Computed values

MnTe2 [R-3m] was studied in LDA, where its density of electronic states g(E) within roughly 0.2 eV on either side of the Fermi level equals 0.702 states/eV per atom, its spin polarization near E_F equals 4.16 % and its highest spin moment of any atom equals 3.154 μB. In experiments on MnTe2 (pyrite, Pa-3), the ordered moment is 5 μB (for Mn).
Within HISS, Ag2Co5Ir [Amm2, orthorhombic] (uniaxial [001] strain of +1%, laterally clamped) is found to have a density of electronic states g(E) within roughly 0.2 eV on either side of the Fermi level of 0.314 states/eV per atom, a spin polarization near E_F of -40.40 % and a highest spin moment of any atom of 2.104 μB.
BiO2 [I41/amd, tetragonal] was studied in HSE06, where its density of electronic states g(E) within roughly 0.2 eV on either side of the Fermi level equals 0.163 states/eV per atom.
ReS2Se2Sn [Pm, monoclinic] (pressure: 4 GPa) was studied in r2SCAN+rVV10, where its density of electronic states g(E) within roughly 0.2 eV on either side of the Fermi level equals 0.575 states/eV per atom.